Q: What does DD-PBE0 + transition-state theory with r2SCAN prefactors give for interstitial H in amorphous InGaZnO4 of low density (4.75 g/cm³) (168-atom sample no. 6) (remark: a learned potential made the glass; the activation energy is too high, to judge by measurements)?
A: The activation energy of the defect's diffusivity (charge +1, 100 to 400 °C) is 1.50 eV and the log10 of the diffusivity's Arrhenius prefactor in cm²/s (charge +1, 100 to 400 °C) is -1.7.